ordered Ba₁.₅Sr₂.₅CaZn (Imm2); MS-B86bl (remark: doubtful: it includes the strain energy of another functional's geometry); mixing enthalpy with respect to P4/mmm Ba₄CaZn and P4/mmm Sr₄CaZn -4.347 meV per atom
Co1 Mo3 V4 (P4/mmm), W_Mo center (8-fold site), substituted fraction x = 1/12; DFT-PBEsol; substitutional energy 0.08 eV
B1 Pt1 Rh2 Sc1 (P2/m), Ag_Pt center, substituted fraction x = 1/6; hybrid DFT (HSE06) (remark: doubtful: it includes the strain energy of another functional's geometry); substitutional energy 2.42 eV
NiAsS (P213), neutral S-on-As antisite, 24-atom cell, from the pure elements; DFT (r2SCAN); formation energy E_f 0.31 eV
Hf3 S4 Te2 (C2/m); r2SCAN+SOC; near-Fermi-level density of states (DOS, window half-width ≈ 0.2 eV) 0.101 states/eV per atom
Sc2InAl2N5 (Imm2), neutral Al vacancy (site 2 of 2), 50-atom cell; LC-ωPBE (remark: doubtful); calculated widest band gap in the vicinity of the Fermi level 4.277 eV
CrTi2ZrN4 (P4/mmm), Nb substituting for Zr, 1 in 4; hybrid DFT (HSE06); maximum atom-resolved spin moment 2.580 μ_B
YSnSi (Fdd2); SG4 (remark: doubtful: it includes the strain energy of another functional's geometry); mixing enthalpy with respect to I41/amd YSi₂ and I41/amd YSn₂ 80.91 meV per atom
In1 S1 Sc2, slab model of the (11-20) surface, thickness ≈ 9 Å, indices referred to the ordered cell, O substituted for the outermost S; hybrid DFT (HSE06); calculated bandgap 0.00 eV
ordered InP₀.₂₅As₀.₇₅ (Pmn2₁), neutral V_As center (site 2 of 3), supercell size: 32 atoms, reference: pure elements; hybrid DFT (HSE06) (remark: doubtful: it includes the strain energy of another functional's geometry); formation energy E_f 3.01 eV
Ca1 Mg1 Y1 Zn1(110) (F-43m), d_slab = 10.4 Å; SevenNet-l3i5 (machine-learned potential); E_surf 0.48 J m-2
MgPdGa (P-62m), (10-10) surface, 8.5 Å film; DFT-PBEsol; work function 4.27 eV
Mg4Zn4S7Se (P3m1), Bi substituting for Zn (site 4 of 4), 1 in 12; r2SCAN+D4; net μ_spin per cell 1 μ_B; maximum atom-resolved spin moment 0.320 μ_B
Mg2 N3 Ta1, slab model of the (100) surface, thickness ≈ 10 Å, indexed as {11-20} in the underlying hexagonal cell; TM; electron affinity (EA) 2.08 eV
Ge1 Nb1 Pt1 (P-6m2), neutral Pt_Ge center, 36-atom simulation cell; DFT (LDA); near-Fermi-level density of states (DOS, window half-width ≈ 0.4 eV) 0.646 states/eV per atom
copper(II) selenate (P-1), F_O center (site 2 of 4), substituted fraction x = 1/24; DFT (r2SCAN) (remark: doubtful: a label or description may not fit the structure that was computed); mean dopant–nearest-neighbour distance 1.834 angstrom
ordered BaMo₀.₅W₀.₅O₃ (Fm-3m); DFT-PBEsol; magnetic moment 0.05 μ_B/atom
In5 N2 P3 (Cm), neutral Pᵢ center, supercell size: 30 atoms, reference: pure elements; r2SCAN+D3(BJ)-ATM; formation energy E_f 2.67 eV
Fe1 O6 Pd2 (P-31m), nanosheet, 2L; hybrid DFT (HSE06); maximum atom-resolved spin moment 2.268 μ_B
N3 Ta2 W1(11-20) (P-6m2), d_slab = 7.3 Å; DFT-PBEsol; work function 4.61 eV
Ag1 La1 Se1 Te1(11-20) (R-3m), d_slab = 11.8 Å; HISS; E_vac − E_VBM 5.20 eV
Na2PbMnCl6 (R3), neutral Mn-on-Cl antisite (site 2 of 2), 30-atom cell; hybrid DFT (HSE06); calculated widest band gap in the vicinity of the Fermi level 1.624 eV; calculated energy of the lowest unoccupied state relative to the highest occupied state 1.504 eV; net μ_spin per cell 19 μ_B; maximum atom-resolved spin moment 4.611 μ_B
Ti3MoRu2 (P4/mmm), (101) surface, 11.6 Å film; BEEF-vdW (remark: doubtful: it includes the strain energy of another functional's geometry); E_surf 2.69 J m-2
In2 Pd8 Zn1(110) (C2/m), d_slab = 3.9 Å; DFT (r2SCAN); average distance from each atom to its closest neighbor 2.648 angstrom; geometric slab thickness excluding atomic radii 3.094 angstrom; separation of the closest pair of atoms 2.599 angstrom